Computed values

Crystal; Space group; Functional; Debye temperature derived from elastic moduli [K]
SrMg₂S₃; P-3m1, trigonal; PBEsol; 436.4
MgCoRuTa; F-43m, cubic; PBEsol; 427.4